DFT results

When LaFeAl9 [P6_3/mmc] is calculated with r2SCAN, the La 5d contribution to N(E_F) in states per eV per La atom is 0.52, the La 4f contribution to N(E_F) in states per eV per La atom is 0.15, the Fe 3d contribution to N(E_F) in states per eV per Fe atom is 0.68 and the Al 3p contribution to N(E_F) in states per eV per Al atom is 0.27.

When GdB12 [Fm-3m] is calculated with r2SCAN, the Gd 5d contribution to N(E_F) in states per eV per Gd atom is 0.21, the Gd 4f contribution to N(E_F) in states per eV per Gd atom is 0.045 and the B 2p contribution to N(E_F) in states per eV per B atom is 0.060.

We ran r2SCAN on Hf2CuAl3 [P6_3/mmc] and found that its Hf 5d contribution to N(E_F) in states per eV per Hf atom is 1.09, its Cu 3d contribution to N(E_F) in states per eV per Cu atom is 0.12 and its Al 3p contribution to N(E_F) in states per eV per Al atom is 0.18.

When Cu4Zn [C2/m] is calculated with r2SCAN, the Cu 3d contribution to N(E_F) in states per eV per Cu atom is 0.093 and the Zn 3d contribution to N(E_F) in states per eV per Zn atom is 0.008.

We ran r2SCAN on Sc3ZrTi2N6 [C2/m] and found that its Sc 3d contribution to N(E_F) in states per eV per Sc atom is 0.26, its Zr 4d contribution to N(E_F) in states per eV per Zr atom is 0.41, its Ti 3d contribution to N(E_F) in states per eV per Ti atom is 0.97 and its N 2p contribution to N(E_F) in states per eV per N atom is 0.094.

We ran r2SCAN on Mg2NiIn2 [Ibam] and found that its Ni 3d contribution to N(E_F) in states per eV per Ni atom is 0.45, its In 5s contribution to N(E_F) in states per eV per In atom is 0.11 and its In 5p contribution to N(E_F) in states per eV per In atom is 0.58.

When MnIr3Al2 [P4/mmm] is calculated with r2SCAN, the Mn 3d contribution to N(E_F) in states per eV per Mn atom is 0.21, the Ir 5d contribution to N(E_F) in states per eV per Ir atom is 0.25 and the Al 3p contribution to N(E_F) in states per eV per Al atom is 0.073.

We ran r2SCAN on Lu2CoGe2 [C2/m] and found that its Lu 5d contribution to N(E_F) in states per eV per Lu atom is 0.47, its Lu 4f contribution to N(E_F) in states per eV per Lu atom is 0.003, its Co 3d contribution to N(E_F) in states per eV per Co atom is 0.88, its Ge 4s contribution to N(E_F) in states per eV per Ge atom is 0.012 and its Ge 4p contribution to N(E_F) in states per eV per Ge atom is 0.19.

When Ba5Rh2Zn5 [C2/m] is calculated with r2SCAN, the Ba 5d contribution to N(E_F) in states per eV per Ba atom is 0.75, the Rh 4d contribution to N(E_F) in states per eV per Rh atom is 0.32 and the Zn 3d contribution to N(E_F) in states per eV per Zn atom is 0.006.

We ran r2SCAN on SrMgZn2 [Pnma] and found that its Sr 4d contribution to N(E_F) in states per eV per Sr atom is 0.95 and its Zn 3d contribution to N(E_F) in states per eV per Zn atom is 0.006.

When NiHfON [P2_1/m] is calculated with r2SCAN, the Ni 3d contribution to N(E_F) in states per eV per Ni atom is 0.61, the Hf 5d contribution to N(E_F) in states per eV per Hf atom is 0.092, the O 2p contribution to N(E_F) in states per eV per O atom is 0.024 and the N 2p contribution to N(E_F) in states per eV per N atom is 0.21.

We ran r2SCAN on Mg2Ga [Cmcm] and found that its Ga 4s contribution to N(E_F) in states per eV per Ga atom is 0.080 and its Ga 4p contribution to N(E_F) in states per eV per Ga atom is 0.46.

When La3PTe2 [C2/c] is calculated with r2SCAN+rVV10, the La 5d contribution to N(E_F) in states per eV per La atom is 0.72, the La 4f contribution to N(E_F) in states per eV per La atom is 0.12, the P 3p contribution to N(E_F) in states per eV per P atom is 0.061, the Te 5s contribution to N(E_F) in states per eV per Te atom is 0.003 and the Te 5p contribution to N(E_F) in states per eV per Te atom is 0.062.

We ran r2SCAN+rVV10 on PdRh3Se8 [C2/m] and found that its Pd 4d contribution to N(E_F) in states per eV per Pd atom is 0.13, its Rh 4d contribution to N(E_F) in states per eV per Rh atom is 0.49 and its Se 4p contribution to N(E_F) in states per eV per Se atom is 0.48.

When La2Co3NiP4 [P-4m2] is calculated with r2SCAN, the La 5d contribution to N(E_F) in states per eV per La atom is 0.36, the La 4f contribution to N(E_F) in states per eV per La atom is 0.082, the Co 3d contribution to N(E_F) in states per eV per Co atom is 0.54, the Ni 3d contribution to N(E_F) in states per eV per Ni atom is 0.33 and the P 3p contribution to N(E_F) in states per eV per P atom is 0.21.

When PdPt8B5 [C2/m] is calculated with r2SCAN, the Pd 4d contribution to N(E_F) in states per eV per Pd atom is 0.19, the Pt 5d contribution to N(E_F) in states per eV per Pt atom is 0.15 and the B 2p contribution to N(E_F) in states per eV per B atom is 0.13.

When CrAg8 [I4/mmm] is calculated with r2SCAN, the Cr 3d contribution to N(E_F) in states per eV per Cr atom is 0.24 and the Ag 4d contribution to N(E_F) in states per eV per Ag atom is 0.036.

When SrIr2Sb2 [C2/m] is calculated with r2SCAN, the Sr 4d contribution to N(E_F) in states per eV per Sr atom is 0.19, the Ir 5d contribution to N(E_F) in states per eV per Ir atom is 0.38, the Sb 5s contribution to N(E_F) in states per eV per Sb atom is 0.041 and the Sb 5p contribution to N(E_F) in states per eV per Sb atom is 0.23.

We ran r2SCAN on AgAuZn4 [C2/m] and found that its Ag 4d contribution to N(E_F) in states per eV per Ag atom is 0.029, its Au 5d contribution to N(E_F) in states per eV per Au atom is 0.041 and its Zn 3d contribution to N(E_F) in states per eV per Zn atom is 0.005.

When CoAl2 [P-62m] is calculated with r2SCAN, the Co 3d contribution to N(E_F) in states per eV per Co atom is 0.46 and the Al 3p contribution to N(E_F) in states per eV per Al atom is 0.19.

We ran r2SCAN on Pd4Bi3 [I4/mmm] and found that its Pd 4d contribution to N(E_F) in states per eV per Pd atom is 0.16, its Bi 6s contribution to N(E_F) in states per eV per Bi atom is 0.047 and its Bi 6p contribution to N(E_F) in states per eV per Bi atom is 0.32.

We ran r2SCAN+U on CrP4O12 [C2/c] and found that its Cr 3d contribution to N(E_F) in states per eV per Cr atom is 0.40, its P 3p contribution to N(E_F) in states per eV per P atom is 0.007 and its O 2p contribution to N(E_F) in states per eV per O atom is 0.068.

We ran r2SCAN on Y3AuAl2 [P4/mmm] and found that its Y 4d contribution to N(E_F) in states per eV per Y atom is 0.79, its Au 5d contribution to N(E_F) in states per eV per Au atom is 0.17 and its Al 3p contribution to N(E_F) in states per eV per Al atom is 0.34.

When ScHf4C3N2 [R-3m] is calculated with r2SCAN, the Sc 3d contribution to N(E_F) in states per eV per Sc atom is 0.22, the Hf 5d contribution to N(E_F) in states per eV per Hf atom is 0.16, the C 2p contribution to N(E_F) in states per eV per C atom is 0.12 and the N 2p contribution to N(E_F) in states per eV per N atom is 0.049.